Calculated properties

Compound & Symmetry & Case & Theory & Result \\
\hline
Al4NiGdGe2 & R-3m & - & MACE-MPA-0 (machine-learned potential) & isotropic shear modulus μ (Hill approximation) 39.69 GPa; E$_{VRH}$ 101.7 GPa; C$_{11}$ 137.8 GPa; C$_{12}$ 47.56 GPa; C$_{13}$ 51.21 GPa; C$_{33}$ 122.5 GPa \\
Ag$_3$Al$_5$ & Cm & (001) plane strained biaxially by +2%, remaining dimensions unchanged & optPBE-vdW & electronic DOS in a window of about ±0.2 eV centered on the Fermi energy 0.294 states/eV per atom \\
Cr4VSe8 & P-3m1 & - & PBEsol+DMFT & maximum PM-phase persistent d-shell moment 2.997 Bohr magnetons; largest equal-time local magnetic moment of any d shell 3.272 Bohr magnetons \\
ordered NiGe$_{0.5}$Si$_{0.5}$ & P2$_1$ & - & MACE-MPA-0 (machine-learned potential) & lowest zone-center optical phonon frequency (negative if imaginary) 112.9 cm⁻¹ \\
STeW & P2/m & - & r²SCAN+rVV10 & compression modulus 46 GPa \\
Mg2Cd8S6TeSe3 & Pm & - & GW (G0W0@r²SCAN) & computed minimum direct band gap 2.003 eV \\
high-pressure cubic palladium difluoride & - & - & HSE12s & computed band gap E$_g$ 0.00 eV \\
Co$_7$Ni$_2$Y$_3$ & R$\bar{3}$m & - & DFT-HSE06 & computed band gap E$_g$ 0.00 eV \\